First-principles data

We ran DFT-HSE06 on InCdZnNaS₄ [P1, #1] (P1 site ordering, fraction of unlike pairs = 60%) (remark: doubtful: this method may have relaxed the cell to another structure than the given one) and found that its computed band gap Eg is 2.18 eV.
We ran HSEsol on Mn₄Pt₃Co [C2/m, #12] (remark: not the ground state) and found that its computed band gap Eg is 0.00 eV.
When CaGe2P2 [R-3m] (+1.6% biaxial strain in the (0001) plane) is calculated with DFT-HSE06, the computed band gap Eg is 0.00 eV.
When ordered YGa₀.₅In₀.₅N₂ [Cmmm, #65] (in the Y₂ScInN₄ lattice) is calculated with TPSS, the computed band gap Eg is 0.00 eV.